Formula	Functional	Remark	Minimum energy thermochemically required for the reaction at 0 K [eV]
gas-phase DI channel e⁻ + BCl(NH₃) → 2e⁻ + B(NH₃)⁺ + Cl	PBE0-D3(BJ)//ωB97X-D3(BJ)	not checked against measurements	10.97